[r²SCAN0] AgAuI2 [P63/mmc]: theoretical direct gap Eg,dir = 3.180 eV
[PET-OMat-S (machine-learned potential)] IrV2C [R3m, no. 160], uniaxial [11-20] strain of +1%: elastic strain energy = 1.413 meV/atom, applied uniaxial stress (σ > 0 for tension) = 3.790 GPa